Simulation summary

Pb2SiGeO6 (Fm-3m) by AM05 (remark: doubtful) → total (electronic + ionic) dielectric constant 87
Ta4Pt4Al3In (P-43m) by DFT-PBEsol (remark: doubtful) → total (electronic + ionic) dielectric constant 29